First-principles data

| Compound | System | Theory | Nb-H distance (bond that the reaction breaks) [Å] | Nb-H Mayer bond order (bond that the reaction breaks) | Cl-H distance (bond that the reaction forms) [Å] | Cl-H Mayer bond order (bond that the reaction forms) |
|---|---|---|---|---|---|---|
| product complex of the gas-phase abstraction NbH3Cp2 + Cl → NbH2Cp2 + HCl | doublet | ωB97X-D3(BJ) | 2.71 | 0.07 | 1.33 | 0.84 |